DFT results

Formula  Space group  System  Functional  Remark  Result
tetragonal Pt5Ir4 (1 0 0) surface  I4/mmm  16.5 Å film  HSE03  -  workfunction 5.18 eV
monoclinic strontium tellurate (0 0 1) surface  C2/c  6.2 Å film  HSE03  -  E_vac − E_CBM 4.57 eV
CV2  P-3m1  F substituting for C, 1 in 9  GGA-PBEsol  -  energy of substitution -0.14 eV
Ba2Zn2O2SeTe  P3m1  (11-20) surface, 10.5 Å film  LDA+U  doubtful: it includes the strain energy of another functional's geometry  surface formation energy 0.49 J m-2
orthorhombic ordered ZnS0.2Te0.8  Imm2  -  Stillinger-Weber (force field)  -  cell volume per atom 26.5 A^3/atom
orthorhombic Ga6Co5Mn  Immm  Mn_Co[0] defect (site 2 of 3), 24-atom cell, from the pure elements  r²SCAN  doubtful  energy of formation 0.18 eV
orthorhombic Pd6Pt2V (1 0 0) surface  Fmmm  3.8 Å film  PET-OMat-S (machine-learned potential)  -  surface formation energy 1.65 J m-2
monoclinic bismuth selenoiodide  P21/m  two-dimensional crystal, 3 layers  DFT-LDA  -  hole conductivity effective mass (directional harmonic mean) 1.730 m_0
Rb2YScS4  -  (11-20) film, about 8 Å thick, with K for the outermost Rb  r²SCAN  -  IP 4.79 eV
Si2Te  -  neutral Si vacancy (next to 4 Si) in a sheet, 24-atom cell, Si-rich  GGA-PBEsol  -  energy of formation 1.92 eV
monoclinic Cd2ZnMg3Se3Te3  Cm  -  GGA-PBEsol  doubtful  εs 9.4
tetragonal Nb2HfSi2 (1 0 0) surface  P4/mbm  6.8 Å film  DFT-LDA  -  workfunction 4.35 eV
monoclinic CuTiZr  Cm  -  r²SCAN  -  calculated electronic band gap 0.00 eV
cubic ordered FeGa0.5Al0.5  Fm-3m  Al_Ga[0] defect, 32-atom cell  GGA-PBEsol  -  DOS within ~0.4 eV of EF 1.124 states/eV per atom; DOS spin polarization near EF -54.58 %; net spin magnetic moment per cell 10.3 Bohr magnetons; largest local spin magnetic moment μ_spin 0.886 Bohr magnetons
rhombohedral Cr7V6  R-3m  -  mBEEF  -  DOS within ~0.4 eV of EF 1.026 states/eV per atom
rhombohedral Al2PtCa  R3m  Na_Ca defect, 1 in 8  r²SCAN  doubtful  DOS within ~0.4 eV of EF 0.365 states/eV per atom